First-principles data

[HSE06] interstitial O atom near the interface of a Si2N2O layer on Si(001), 1.8 Å into the Si from interface 2, bonded to 2 Si at charge 0, bonded to 2 Si at charge -2 (remark: one site in one model; this method missed its lab check): isotropic 29Si hyperfine splitting constant of the atom bearing the most spin density, in the -1 charge state = -126.7 MHz
[HSE06] an O vacancy with added H near the interface of SiO2 on Si0.5Ge0.5(001) strained to Si, 0.3 Å into the Si0.5Ge0.5 from interface 1 (remark: one site in one model; this method missed its lab check): isotropic 29Si hyperfine splitting constant of the atom bearing the most spin density, in the 0 charge state = -396.3 MHz